Simulation summary

r2SCAN+rVV10 gives borazine adsorbed on hydroxylated α-Al2O3(0001), with 15.3 bridging OH per nm² (intact molecule, surface coverage 0.73 nm^-2) a shortest hydrogen bond donated by the adsorbate's N-H group, H···O distance of 1.90 Å and a maximum change in N–H bond length upon adsorption of 0.017 Å.